Computed values

Mg<sub>6</sub>AgAl (space group #139), (100) facet, thickness t = 11.2 Å by HSE06 => work function Φ 3.69 eV